Ag2 Mg1 (Cmcm, No. 63) was studied in DFT (r2SCAN), where its reflectance (450 nm) equals 79 %, its reflectance (550 nm) equals 89 %, its reflectance (633 nm) equals 91 % and its reflectance (650 nm) equals 91 %. Au1 Ba1 Te3 Tm1 (Cmcm, No. 63) was studied in r2SCAN+rVV10 (remark: 4f levels left out), where its energy above hull equals 1 meV/atom, its density equals 7.89 g/cm³ and its formation energy with spin-orbit coupling equals -1.408 eV/atom. Within DFT (r2SCAN), YNiRhGe2 (P4/nmm) is found to have a permittivity at 633 nm (ε1) of -1.3 and a permittivity at 633 nm (ε2) of 15. Within DFT (r2SCAN), Ca4 N8 Ta1 Zr3 (R-3m, No. 166) is found to have a plasma frequency of 3.38 eV, a rms Fermi velocity of 6.49 ×10⁵ m/s, a resistivity times mean free path of 28.2 ×10⁻¹⁶ Ω m², a lowest plasma frequency of 3.32 eV, a highest plasma frequency of 3.42 eV and a resistivity times mean free path along best axis of 27.9 ×10⁻¹⁶ Ω m². Within DFT (r2SCAN), Hf3 N2 (P-3m1, No. 164) is found to have a nearest neighbours (Hf–N) of 2.22 Å. Within DFT (r2SCAN), Nb4 Zn5 (I4/mmm, No. 139) is found to have a nearest neighbours (Zn–Zn) of 2.72 Å and a nearest neighbours (Nb–Zn) of 2.74 Å. B1 Mn2 O4 (P21/c, No. 14) was studied in r2SCAN+U, where its energy above hull equals 0.0 meV/atom and its density equals 4.25 g/cm³. Nb1 Pd9 V2 (P4/mmm, No. 123) was studied in DFT (r2SCAN), where its quadrupole coupling size (V) equals 2.65 MHz and its highest NQR line (V) equals 0.568 MHz. Within r2SCAN+U, Ba2 Fe1 In1 O5 (Imma, No. 74) is found to have an electrons per atom (filled shells, In 5p) of 0.7, a band centre from the valence band top (filled shells, In 5p) of -3.22 eV, an electrons per atom (filled shells, O 2p) of 5.2 and a band centre from the valence band top (filled shells, O 2p) of -2.07 eV. Within DFT (r2SCAN), LaNi3B (Imma) is found to have an electrons per atom (filled shells, B 2p) of 2.8 and a band centre from the Fermi level (filled shells, B 2p) of -4.01 eV. O13 Pb4 Te1 Ti3 (R3m, No. 160) was studied in DFT (r2SCAN), where its mean Bader basin volume (Pb) equals 20.5 Å³, its mean Bader basin volume (Ti) equals 7.0 Å³, its mean Bader basin volume (Te) equals 8.3 Å³ and its mean Bader basin volume (O) equals 12.8 Å³. L12 Mn3Ir (Pm-3m, No. 221) was studied in DFT (r2SCAN), where its magnetic moment equals 0.93 μB/atom. Within DFT (r2SCAN), Be1 Li4 N2 (R-3m, No. 166) is found to have an electron mass (in the ab plane) of 0.68 m_e and an electron mass (along c) of 0.53 m_e. Within DFT (r2SCAN), Fe4 Hf5 Rh1 (P4/mmm, No. 123) is found to have a magnetic moment of 0.00 μB/atom. C11H8Cl2N2OS (P-1, No. 2) was studied in r2SCAN+rVV10, where its mean Bader basin volume (C) equals 9.5 Å³, its mean Bader basin volume (H) equals 5.6 Å³, its mean Bader basin volume (O) equals 16.9 Å³, its mean Bader basin volume (N) equals 14.2 Å³, its mean Bader basin volume (S) equals 24.9 Å³ and its mean Bader basin volume (Cl) equals 30.0 Å³. Within DFT (r2SCAN), cesium octahydrotriborate (CsB3H8) (Cmcm, No. 63) is found to have a nearest neighbours (B–H) of 1.20 Å and a nearest neighbours (Cs–H) of 2.98 Å.